{"formula": "MoSSe", "case": "freestanding sheet, in-plane strain: +1%, biaxial", "xc": "PBE+SOC", "remark": "doubtful", "electron affinity (EA) [eV]": 3.74}
{"formula": "MoS₄W", "case": "freestanding sheet, in-plane strain: +1%, biaxial", "xc": "DFT (PBEsol)", "electron affinity (EA) [eV]": 4.32}
{"formula": "GeBiSbTe4", "case": "sheet, +1.5% uniaxial strain along a shortest lattice vector", "xc": "DFT-LDA", "remark": "doubtful", "electron affinity (EA) [eV]": 4.30}
{"formula": "HfSe₂", "case": "freestanding sheet", "xc": "HSEsol", "electron affinity (EA) [eV]": 4.89}
{"formula": "S₂Sn", "case": "freestanding sheet", "xc": "HSEsol", "electron affinity (EA) [eV]": 5.12}
{"formula": "MoSe₄W", "case": "freestanding sheet", "xc": "DFT (PBE)", "electron affinity (EA) [eV]": 3.76}
{"formula": "GaS", "case": "freestanding sheet", "xc": "HSE06 hybrid DFT", "electron affinity (EA) [eV]": 3.52}
{"formula": "CdP₂S₆Sn", "case": "freestanding sheet", "xc": "HSE06 hybrid DFT", "electron affinity (EA) [eV]": 3.46}